With derived from G0W0@HSE06, we obtain for Na$_{4}$CdO$_{3}$ (I$\bar{4}$m2) a ΔE$_{g}$ (G₀W₀ − HSE06) of 1.14 eV.
With derived from G0W0@HSE06, we obtain for Na2CdOF2 (P4/nmm) a ΔE$_{g}$ (G₀W₀ − HSE06) of 0.93 eV.
Calculations on Ag2MnCO2F6 (C2/m) (start: HSE06) with derived from spin-polarised G0W0@HSE06 yield a ΔE$_{g}$ (G₀W₀ − HSE06) of 1.84 eV.
Calculations on Sc2Ge2TeF13 (P21/c) with derived from G0W0@HSE06 yield a ΔE$_{g}$ (G₀W₀ − HSE06) of 0.91 eV.